Calculated properties

Calculations on Ba2LuSbO6 [Fm-3m] with r²SCAN yield an a of 8.374 Å, a ρ_calc of 7.550 g/cm3 and an average distance from each atom to its closest neighbor of 2.207 Å.

With r²SCAN, we obtain for Ba1 La1 P2 Pd2 [P3̄m1] an a of 4.246 Å, a lattice parameter c of 8.753 Å, a ρ_calc of 6.695 g/cm3, an average distance from each atom to its closest neighbor of 2.723 Å, a minimum first-shell coordination distance d_min of Ba of 3.376 Å and a longest Ba bond length in the first coordination shell of 3.425 Å.